First-principles data

unsupported (001) nanosheet comprising 6 cationic layers of orthorhombic Pca21-ZrO2, P ∥ c, 1×2 supercell of area 53 Å², 2 OH⁻/H⁺ adsorbate pairs on the +/− polar faces, 1 Ba on Zr sites plus 1 V_O, dopants in the first cation layer at the + face by r²SCAN+rVV10 (remark: not checked against measurements; includes a lasting rearrangement of the host) -> solution energy per Ba, taking up rock-salt BaO and giving off monoclinic ZrO2 -1.745 eV per Ba